Computed values

1. the gas-phase dissociative electron attachment e⁻ + W(CO)4(N2) → W(CO)3(N2)⁻ + CO: r2SCAN-D4//ωB97X-D3(BJ) (remark: not checked against measurements) thermochemical threshold at 0 K 0.05 eV